DFT results

According to B2GP-PLYP-D3(BJ)//ωB97X-D3(BJ), the dissociative (e,2e) reaction of gas-phase SnF4(OH2) leading to neutral SnF3(OH2) and the F⁺ ion (remark: not checked against measurements) has a thermodynamic energy threshold E_thr at 0 K of 22.05 eV. At the r²SCAN level, the Rh adatom on Al-terminated CsCl-type RhAl(210) (ideal cut, lowest-energy termination) (remark: not checked against measurements; a lower path may exist; uses lower magnetic states in which it wasn't relaxed) shows a Vineyard hopping prefactor ν across [001] of 26 THz and a magnitude of the imaginary frequency at the saddle point, across [001] of 1.9 THz. According to DD-RSH-CAM, interstitial fluorine in hexagonal cadmium(II) sulfide (remark: a lower state may be missing; this method missed its lab check) has a transition level ε(-1/+1) measured from the VBM of 0.90 eV and a transition level ε(-1/+1) measured down from the CBM of 1.91 eV. At the HISS level, near-interfacial V_O in an amorphous ZrO2/Al2O3 bilayer, both layers amorphous (2.0 Å into the amorphous Al2O3 from interface 2, at a site bonded to 3 Al + 1 Zr) (remark: one site in one model; a metastable level in HSE06; includes a wider rearrangement of the stack; not converged with the cell's size; the same calculation in HSE06 missed its lab check) shows a defect level (+1/0) above EV of a-ZrO2 of 3.91 eV. According to rev-vdW-DF2, N,N'-diisopropylformamidine adsorbed on bare Cu(111) (coverage 0.67 per nm², intact) has a minimum N-Cu distance between adsorbate N and surface Cu of 2.03 angstrom. According to PBEsol + Landauer transport, the Σ5 (210)[001] symmetric tilt grain boundary in bcc W (remark: the same calculation in r2SCAN missed its lab check) has a RA product of 1.32 fΩ m², an average electron reflection coefficient of 55.3 % and a G/A (Landauer) of 0.4183 ×10¹⁵ S/m². At the r2SCAN+rVV10 level, interstitial chromium in monoclinic As2Se3 (arsenic(III) selenide) in C2/m, monoclinic shows a Bader charge of the Cr atom in charge state +3 of 1.23 e, a Bader charge of the Cr atom in charge state +2 of 1.13 e and a Bader charge of the Cr atom in charge state -1 of 1.15 e. At the r2SCAN-D4//ωB97X-D3(BJ) level, the electron-induced heterolysis Nb(NH2)4 → Nb(NH2)3⁺ + NH2⁻ in the gas phase (remark: not checked against measurements) shows a thermodynamic energy threshold E_thr at 0 K of 8.91 eV. According to HSE06 (partly with r2SCAN force constants) + T-matrix and Boltzmann transport, aluminum-site yttrium in α-aluminium oxide in R-3c, rhombohedral (neutral, averaged over directions) (remark: the same calculation in r2SCAN missed its lab check) has a defect density required to reduce the lattice thermal conductivity by 10% at 300 K of 2e+19 per cm³ and a defect density required to reduce the lattice thermal conductivity by 50% at 300 K of 3.9e+20 per cm³. According to scalar-relativistic r2SCAN, an isolated pair of neutral Rb and Ta atoms (lowest electronic state found) has a highest occupied molecular orbital (HOMO) energy at r = 0.8 Å of -4.54 eV, a highest occupied molecular orbital (HOMO) energy at r = 0.9 Å of -4.45 eV, a highest occupied molecular orbital (HOMO) energy at r = 1 Å of -4.07 eV, a highest occupied molecular orbital (HOMO) energy at r = 1.1 Å of -4.75 eV, a highest occupied molecular orbital (HOMO) energy at r = 1.2 Å of -3.63 eV and a highest occupied molecular orbital (HOMO) energy at r = 1.3 Å of -3.98 eV. According to transition-state theory on rev-vdW-DF2//r2SCAN+rVV10 (no better than guessing on published processes), the initial uptake of tricarbonyl(trimethylenemethane)ruthenium after the inhibitor CF3COOH (100 Pa; a full layer wherever it stays) on pair of bare Ru(0001) and, as its reference, amorphous SiO2 with 4.1 OH/nm² (precursor at 10 Pa) (remark: this method missed its lab check on sticking probabilities; first steps on ideal surfaces, not a film's selectivity; one patch of a glass that a learned potential made; the reference surface relaxed to a lower form; the slab has a lower form; this approach missed its lab check on selectivity) has a log10 of the Ru(0001)/SiO2 uptake rate ratio at 150 °C of -32.9. According to LAK on r2SCAN geometries, an O atom (bonded to 1 Ga and 3 Zn; 2.80 Å from the defect) at an O vacancy (charge +2; the missing O was bonded to 1 Ga and 3 Zn; nearest metals Zn at 2.1 Å, Zn at 2.2 Å, Zn at 2.3 Å, Ga at 2.4 Å and Zn at 3.5 Å) in amorphous gallium zinc oxide with an atomic Ga:Zn ratio of 1:5 (remark: such values missed their lab check; a learned potential made the glass; includes a lasting rearrangement of the glass; the sign means little, as η is near 1) has a ¹⁷O QCC (C_Q) of -3.27 MHz. At the HSE level, interstitial Pd in zinc-blende GeSi in F-43m (remark: a lower state may be missing; a further charge may be stable; this method missed its lab check) shows a single stable charge state of the dopant of 0.00 e. At the r2SCAN on r2SCAN+rVV10 geometries level, a free-standing ZrO2 slab (parent phase: polar orthorhombic Pca21, orientation: (100), cation layers: 6) (polar axis c, with 3 H2O taken up on each face per 26 Å² cell) (remark: the same calculation in r2SCAN+rVV10 missed its lab check) shows a surface energy (mean of both faces, relative to the crystal and free H2O at 0 K) of -0.5 J m⁻² and an average adsorption energy E_ads per H2O molecule, referenced to the clean slab (negative if favourable) of -1.076 eV. According to GGA-PBEsol, the band of the wag of PH2 bonded to Si (one mode per cell) at the reacting site after the step PH3(g) → PH2* + H* (at the two atoms of one dimer (bare Si and bare C)) on clean 2×1-reconstructed Si(001) surface (2.4 nm² cell) (remark: not checked against measurements; the product may have lower forms) has a surface-normal component of the infrared intensity per cell of 0.0 km/mol. According to r2SCAN+rVV10//rev-vdW-DF2, monoclinic Nb7P4 (niobium phosphide) in C2/m, monoclinic (remark: not checked against measurements) has a ΔHf (from solid Nb and black phosphorus) of -1.0 eV/atom. At the transition-state theory with Eckart tunneling on ωB97M-V//ωB97X-D3(BJ) level, the gas-phase ligand exchange Pt(MeCp)(CH3)3 + BCl3 → Pt(MeCp)(CH3)2Cl + BCl2CH3 (remark: not checked against measurements; part of the path wasn't followed, so the barrier may be higher) shows a log10 rate constant (cm3 molecule-1 s-1, 100 °C, high-P limit) of -26.1, a log10 rate constant (cm3 molecule-1 s-1, 200 °C, high-P limit) of -24.0, a log10 rate constant (cm3 molecule-1 s-1, 300 °C, high-P limit) of -22.6 and a log10 rate constant (cm3 molecule-1 s-1, 400 °C, high-P limit) of -21.6. According to RPBE on r2SCAN geometries, gold diffusion via vacancies in tetragonal Ti2N (dititanium nitride) in P4_2/mnm, tetragonal (on Ti's site, paired with a vacancy of Ti, rich limits set by the pure elements or spontaneous vacancies, ignoring other compounds) (remark: the same calculation in r2SCAN missed its lab check; diffusion in real samples may be far faster) has an activation energy of diffusion with equilibrium vacancies, Ti-rich of 4.27 eV and an activation energy of diffusion with equilibrium vacancies, N-rich of 2.50 eV. At the rev-vdW-DF2//r2SCAN+rVV10 level, ClF3 on AlN(0001) where each top Al atom carries either NH2 (three in four) or NH3 (one in four) (coverage 1.00 per nm², intact) (remark: not checked against measurements; the slab has an unscreened polarization field; at best metastable, as a reacted form is lower in r2SCAN+rVV10) shows an adsorption energy, negative when adsorption is favourable of -0.98 eV. According to LAK on r2SCAN geometries, a Zn atom (bonded to 4 O and 1 H; to 4 O without the defect; 1.89 Å from the defect) at interstitial H (charge -1; as H on metal; nearest metals Zn at 1.7 Å, Zn at 1.9 Å, Ga at 2.4 Å, Ga at 3.2 Å and Zn at 3.3 Å) in amorphous gallium zinc oxide with an atomic Ga:Zn ratio of 1:1 (remark: such values missed their lab check; a learned potential made the glass; usually not the lowest form at this charge) has a nuclear quadrupole coupling constant C_Q of ⁶⁷Zn of -16.3 MHz. At the r2SCAN ΔSCF level, an O atom (of a hydroxyl; neighbours Zn at 2.02 Å (which has 3 O), Zn at 2.14 Å (5 O), In at 2.37 Å (6 O); H at 0.966 Å; 0.97 Å from the defect) at interstitial H (charge -1; as a hydroxyl; nearest metals Zn at 2.5 Å, Ga at 2.7 Å, Zn at 2.7 Å, In at 2.8 Å and Zn at 2.8 Å) in amorphous-phase InGaZnO4 (remark: a learned potential made the glass; metals trap two of the electrons, and in HSE06 such forms are almost never as stable as charge +1; includes a lasting rearrangement of the glass; without the cell's charged background, about 0.2 eV higher per unit of positive charge) shows an O 1s chemical shift in binding energy, referenced to the average of all O sites in the defect-free film of 1.02 eV. At the PBEsol + spin-orbit coupling + Landauer transport level, the Σ35 (513)[11-2] symmetric tilt grain boundary in fcc Ir (remark: the same calculation in r2SCAN missed its lab check) shows a RA product of 0.527 fΩ m², an average electron reflection coefficient of 50.6 % and a G/A (Landauer) of 0.9592 ×10¹⁵ S/m². According to PBE0-D3(BJ)//ωB97X-D3(BJ), the gas-phase ligand exchange Ti(N(CH3)2)4 + Al(CH3)3 → Ti(N(CH3)2)3(CH3) + Al(N(CH3)2)(CH3)2 (remark: not checked against measurements) has an enthalpy change of the reaction at 298 K of 8.8 kJ mol⁻¹. At the ωB97M-V/SMD//B3LYP-D4 level, the first transition state in the aqueous cleavage of the Si-O bond of Si(OH)3-OAl(OH)3⁻ (a cluster model of a silicate of Al) by F⁻ (3 further explicit waters, etchant at 1 mol/L, associative path; at this point: Si-F forms) (remark: continuum solvation is poor at so high a charge) shows a Wiberg bond index of the Si–O bond to the leaving group of 0.77, an intrinsic atomic orbital partial charge on the central silicon atom of 1.89 e, an IAO charge on the leaving O of -1.07 e and a Wiberg bond index of the forming Si–F bond of 0.28. At the rev-vdW-DF2 level, the reaction CH2C(CH2)NC* → CH2CCH2* + CN* on Ni-terminated δ-Ni2Si(100) (axes b < a < c) (remark: not checked against measurements) shows a reaction energy with each species adsorbed separately of 0.07 eV. At the r2SCAN+rVV10 level, silicon-doped HfO2 in the polar Pca2_1 phase, Si on 6.25% of cation sites ((111) film at -1% biaxial strain, one quasi-random Hf30Si2O64 cell) shows a unit-cell volume per cation site of 32.73 Å3, an average anion off-centring along the polar direction, relative to the fluorite sites of 0.204 angstrom and a σin-plane, mean (+ tensile, − compressive) of -3.3 GPa. At the optB86b-vdW on r2SCAN geometries level, copper diffusion via vacancies in tetragonal WSi2 (tungsten silicide) in I4/mmm, tetragonal (on W's site, paired with a vacancy of W) (remark: the same calculation in r2SCAN missed its lab check; may not be converged with the cell's size; an upper bound) shows an Ea for diffusion at constant cv of 6.24 eV. According to r²SCAN, off-center N on Mo's site in Mo3Si in Pm-3n (remark: not checked against measurements) has a formation energy above that of the most favorable N site, at the Mo-rich extreme where the formation energy of a native defect falls to zero of 1.04 eV, a formation energy above that of the most favorable N site, at the Si-rich extreme where the formation energy of a native defect falls to zero of 0.00 eV and a formation energy above that of the most favorable N site, for chemical potentials at the middle of their allowed range of 0.36 eV. According to r2SCAN+rVV10, the reaction CH3* + H* → CH4(g) (recombinative desorption) at a threefold atom at the trench's edge and the dimer atom that it bears (Ga-CH3 and As-H) on otherwise clean GaAs(001)-β2(2×4) surface (2.55 nm² cell) (remark: this method missed its lab check on barriers; a higher saddle may lie on the way; the surface rearranged as it relaxed) has an E_act of 1.74 eV and a reverse barrier from the adsorbed products of 1.92 eV. According to optB88-vdW//rev-vdW-DF2, the reaction Rh(hfac)(CO)* → Rh(CO)* + hfac* on Rh(211) (hfac: hexafluoroacetylacetonate) (remark: the same calculation in rev-vdW-DF2 missed its lab check) has an activation energy from the adsorbed reactant of 0.84 eV. At the rev-vdW-DF2 level, the band of the symmetric C-H stretch of CH3 bonded to Si (the lower in wavenumber of 2 such; one mode per cell) at the reacting site after the step O-H* + SiMe2(NMe2)2 → O-SiMe2(NMe2)* + HNMe2 on hydroxylated m-HfO2(-111) surface (OH coverage: 2.3 nm⁻² terminal, 2.3 nm⁻² bridging) (1.3 nm² cell) (remark: not checked against measurements; the product may have lower forms) shows a surface-normal component of the infrared intensity per cell of 1.1 km/mol. According to r2SCAN-D4/SMD//B3LYP-D4 with 12 explicit outer waters, the aqueous equilibrium [Sn(H2O)5]²⁺ ⇌ [Sn(OH)(H2O)3]⁺ + H2O + H⁺ (remark: the same calculation in ωB97M-V/SMD missed its lab check; the method's mean absolute error on like measurements is 2.6 log units) has a pK_a at 25 °C of 2.0.